{"compound": "amorphous In-Ga-Zn oxide (In:Ga:Zn = 2:1:2)", "system": "H atom (neighbours Zn at 1.63 Å (which has 3 O), Zn at 1.72 Å (3 O); nearest O at 2.85 and 2.87 Å) at an O vacancy holding two H (charge 0; as two H on metals; the missing O was bonded to 1 In, 1 Ga and 2 Zn; nearest metals Zn at 2.0 Å, Zn at 2.0 Å, Ga at 2.5 Å, In at 2.8 Å and Zn at 3.1 Å)", "method": "DFT (r2SCAN)", "remark": "such values missed their lab check, which had only other elements; a learned potential made the glass; includes a lasting rearrangement of the glass", "quadrupole coupling C_Q of ²H [MHz]": 0.058, "field-gradient asymmetry η": 0.58}
{"compound": "second transition state in the aqueous cleavage of the Si-N bond of Si(NH2)F2-NH2 (a cluster model of silicon nitride) by acid hydrolysis with H3O⁺", "system": "3 further explicit waters, etchant at 1 mol/L, associative path; at this point: H transfer", "method": "ωB97M-V/SMD//B3LYP-D4", "Si-N Wiberg bond order (bond to the leaving group)": 0.45, "intrinsic atomic orbital charge on the central Si [e]": 1.92, "intrinsic atomic orbital charge on the leaving N [e]": -0.77}
{"compound": "Mn_5 on graphene", "system": "lowest form found, unreacted with the surface", "method": "rev-vdW-DF2", "remark": "the same calculation in r2SCAN+rVV10 missed its lab check; a cluster changed between flat and heaped in this method; the flat form may be barely stable, or a saddle", "binding energy per atom against isolated adatoms (positive if bound) [eV]": 1.41, "energy to detach one atom as an isolated adatom [eV]": 1.92, "binding energy per atom against free atoms (positive if bound) [eV]": 1.60, "energy to split into adsorbed clusters of 3 and 2 atoms [eV]": 2.62}
{"compound": "the gas-phase dissociation SiMe3(NHSiMe3)⁺ → SiMe3⁺ + NHSiMe3", "method": "ωB97M-V//ωB97X-D3(BJ)", "remark": "not checked against measurements", "dissociation energy at 0 K [eV]": 2.81}